Computed values

crystal; case; functional; remark; effective activation Gibbs energy at 25 °C (maximum rise above the lowest preceding minimum, reactants included) [kJ/mol]; log₁₀(k_TST/s⁻¹) per bond (25 °C, [etchant] = 1 M)
hydrolytic cleavage of the titanium–oxygen bond of the TiO2 model compound Ti(OH)3-OTi(OH)3 by H3O⁺ in aqueous acid; reactants plus 4 explicit H2O, etchant conc. 1 M, hydrolysis route; r²SCAN-D4/SMD//B3LYP-D4; "this method missed its lab check; the metal has fewer neighbors than in many solids, so may react far more easily than its film; the metal may hold too few waters; ωB97M-V's barriers on metals are below measured ones; forms with a further bridge, which can be much lower, were left out"; 55.1; 3.1